Calculated properties

When Sn2ZnCdAs4 [I-4] is calculated with r²SCAN+rVV10 (remark: may be too low, without LO-TO splitting), the frequency of the highest phonon mode is 236 cm-1.

When LiSr2ReN4 [P21/m] is calculated with r2SCAN, the frequency of the highest phonon mode is 982 cm-1, the ωLO,max at Γ is 980 cm-1, the average phonon frequency ⟨ω⟩ is 354 cm-1, the Debye temperature from the mean phonon frequency is 680 K, the widest phononic band gap is 254 cm-1 and the zero-point energy (ZPE) is 65.9 meV/atom.